According to r2SCAN on HSE06 geometries, a pair made of a nitrogen dopant on an arsenic site and a gallium antisite on the arsenic site in GaAs (charge +1, spin 1/2, about C1 symmetry, nucleus: As with 4 Ga at 2.44 to 2.47 Å, 4.16 Å from the atom with the most spin) has a quadrupole coupling eQVzz/h of ⁷⁵As of 12.4 MHz and a net spin on the atom (in its Voronoi cell) of 0.044 electrons.